Computed values

Task: estimate the HSE06 result for tetragonal Ba4Sb2O [No. 129].
Answer: calculated E_g^dir 1.12 eV

Task: estimate the r2SCAN+rVV10 result for cubic NaIn5Se8 [No. 216].
Answer: volume per atom 27 A^3/atom

Q: What does r²SCAN give for trigonal Sc7B2N5H2 [No. 156]?
A: The formation energy from the elements is -1.6 eV atom⁻¹.

Q: What does PBEsol give for La47NbAl16 [I4/mmm]?
A: The formation energy from the elements is -0.2 eV atom⁻¹.

Q: What does r²SCAN give for monoclinic Li6Be2O5 [No. 5]?
A: The shear modulus G is 64 GPa and the Young's modulus is 157 GPa.

Q: What does r²SCAN give for the (0 1 0) orthorhombic TaCoNi2 surface [No. 63]?
A: The surface formation energy is 2.5 J/m^2.

Q: What does r²SCAN give for Hf2In2N [P63/mmc]?
A: The volume per atom is 19 A^3/atom.

Task: estimate the r²SCAN result for BaPb7Zr7TcO24 [R3] (remark: the magnetic order is undecided).
Answer: max. atomic moment 1.68 μ_B